Computed values

At the LAK ΔSCF on r2SCAN geometries level, an In atom (with a share of the trapped electrons; neighbours O at 2.04, 2.19 and 2.22 Å; nearest metal Ga at 2.63 Å; 2.53 Å from the defect) at an O vacancy holding one H (charge -1; as H on metal; the missing O was bonded to 1 In and 3 Ga; nearest metals Ga at 2.0 Å, Ga at 2.2 Å, Ga at 2.5 Å, In at 2.5 Å and In at 2.9 Å) in amorphous InGaZnO4 (remark: not checked against measurements; a learned potential made the glass; metals trap two of the electrons, and in HSE06 such forms are almost never as stable as charge +1; without the cell's charged background, about 0.2 eV higher per unit of positive charge) shows a core-level In 3d binding-energy shift (relative to its element's mean in the defect-free film) of 0.13 eV. At the PBEsol level, Zn migration by the interstitial mechanism in wurtzite AlN [P63mc] (path: the lowest for long-range travel within one plane, charge +2) (remark: a rival form or path lies close; not checked against measurements) shows a migration volume (positive if pressure raises the barrier) of 3.0 Å³, a slope of the migration barrier with tensile biaxial strain in the (001) plane of 53 meV/%, a slope of the migration barrier with tensile strain under uniaxial stress along [100] (minimum over orientations) of 16 meV/% and a slope of the migration barrier with tensile strain under uniaxial stress along [100] (maximum over orientations) of 23 meV/%.